Computed values

According to r²SCAN+rVV10, ScInSi2O7 (space group #5) (-1% biaxial strain in the (010) plane) has a CBM effective mass of 0.53 m_0. At the LDA level, TiGeSi2O8 (space group #71) (+2% biaxial strain in the (100) plane) shows a CBM effective mass of 1.01 m_0. According to GGA-PBEsol, ordered ZnS0.5Se0.5 (space group #156) (+1.5% uniaxial strain along [11-20]) has a CBM effective mass of 0.13 m_0. At the PBE+D4 level, low quartz (silicon(IV) oxide) (+1.5% biaxial strain in the (0001) plane, other dimensions held) shows a CBM effective mass of 0.50 m_0. As measured, SiO2 (amorphous) has an electron mass of 0.5 m_e (film, tunnelling effective mass, thermally grown thin oxide, Fowler-Nordheim tunnelling). At the GGA-PBEsol level, ordered PbZr0.5Ti0.5O3 (space group #123) (remark: doubtful) shows a CBM effective mass of 0.26 m_0. According to GGA-PBEsol, ordered Li2TiSi0.5Ge0.5O5 (space group #115) (+2.4% biaxial strain in the (001) plane) has a CBM effective mass of 2.62 m_0. According to r²SCAN, MgGeN2 (space group R3m) has a CBM effective mass of 0.16 m_0. According to PBE+D4, CdMgSSe (space group P3m1) (+1.5% uniaxial strain along [1-100], other dimensions held) has a CBM effective mass of 0.15 m_0. At the r²SCAN level, SrGeTeS6 (space group #163) shows a CBM effective mass of 0.57 m_0. According to r²SCAN, TiSi2O6 (space group C2) (remark: doubtful) has a CBM effective mass of 6.60 m_0. At the GGA-PBE level, Al3PAs2 (space group #156) shows a CBM effective mass of 0.33 m_0. At the GGA-PBEsol level, RbBe2BO3F2 (space group #155) (-2% uniaxial strain along [0001]) shows a CBM effective mass of 0.54 m_0. According to GGA-PBE, Sc7InN8 (space group R-3m) (remark: doubtful: the gap is so narrow that the bands may be inverted) has a CBM effective mass of 0.32 m_0. At the LDA level, NbSe2Br2 (space group #12) (+1.2% biaxial strain in the (001) plane) shows a CBM effective mass of 0.53 m_0. At the GGA-PBEsol level, InGaAl2N4 (space group P-42m) (-1.6% uniaxial strain along [001]) shows a CBM effective mass of 0.21 m_0. At the GGA-PBE level, MgZnW2O8 (space group P2) (+2.4% uniaxial strain along [001], other dimensions held) shows a CBM effective mass of 2.12 m_0. According to r²SCAN, ordered PbS0.5Se0.5 (space group #12) (remark: doubtful) has a CBM effective mass of 0.16 m_0. According to GGA-PBE, LaLuO3 (space group C2/m) has a CBM effective mass of 1.32 m_0. According to vdW-DF-cx, Mg2CdZn3O6 (space group #8) (-1.5% uniaxial strain along [001]) has a CBM effective mass of 0.20 m_0. According to mBJ, AlGa2P3 (space group I-4m2) (+1% biaxial strain in the (001) plane) has a CBM effective mass of 0.38 m_0. At the GGA-PBEsol level, corundum-type diindium trioxide (space group #167) (+3.6% biaxial strain in the (0001) plane) shows a CBM effective mass of 0.10 m_0. As measured, unstrained In2O3 (Ia-3) has an electron mass of 0.3 m_e (density-of-states). At the LDA level, ScB5N6 (space group R32) (at 1.5 GPa) shows a CBM effective mass of 0.64 m_0. According to LDA, minrecordite (CaZnC2O6) has a CBM effective mass of 1.02 m_0. At the GGA-PBEsol level, YH2F (space group #123) shows a CBM effective mass of 0.77 m_0. At the GGA-PBE level, BaPbZrHfO6 (space group #47) (remark: doubtful) shows a CBM effective mass of 0.63 m_0. According to PBEsol+U, ordered BaZr0.5Ti0.5O3 (space group #99) (-3.6% biaxial strain in the (001) plane) has a CBM effective mass of 0.81 m_0. At the rev-vdW-DF2 level, WMoSeTe3 (space group P3m1) (+0.5% biaxial strain in the (0001) plane) shows a CBM effective mass of 0.84 m_0. According to GGA-PBEsol, YBiH2O4 (space group Pm) has a CBM effective mass of 0.52 m_0. At the GGA-PBEsol level, NaLiO (space group P63/mmc) shows a CBM effective mass of 0.42 m_0. According to GGA-PBEsol, InAlO3 (space group #161) has a CBM effective mass of 0.28 m_0. According to r²SCAN, caesium lead bromide (space group #221) (on the lattice of CsPbI3) has a CBM effective mass of 0.30 m_0. At the GFN1-xTB (tight binding) level, 3R-tungsten(IV) sulfide (space group #160) (remark: doubtful) shows a CBM effective mass of 0.88 m_0.